First-principles data

With r2SCAN, we obtain for tetragonal Ag5MgY2 (I4/mmm, #139) a mean density of states in a window of roughly ±0.4 eV centred on EF of 0.501 states/eV per atom. With PBEsol, we obtain for the Se_Te defect (site 2 of 2) in trigonal Cd5S4Te2Zn (P3m1, #156) (1 in 8) a substitution energy E_sub of -0.60 eV. With r2SCAN, we obtain for the (110) surface of Ag3CuAl2 (P4mm) (10.7 Å film) a mean nearest-neighbor separation of 2.628 Å, a film thickness measured between the outermost atomic centers of 8.583 Å and a minimum atomic pair distance r_min of 2.424 Å. With LDA, we obtain for triclinic Al2Cu2SSe2Te (P1, #1) a CBM effective mass of 0.14 m0.